## Pt2Hg3Sn [R3m]
PET-MAD-S 1.6 (machine-learned potential) results
remark: without LO-TO splitting
top optical phonon: 151 cm-1